Within DD-r²SCAN, a boron interstitial defect in baddeleyite-type HfO2 (total magnetic moment 0 μB for q = +3 and 1 μB for q = +2, metastable configuration at q = +3) (remark: one charge is never the lowest (negative U); such values missed their lab check) is found to have a vertical excitation energy from the defect level to the CBM, initial charge state +2 of 4.21 eV.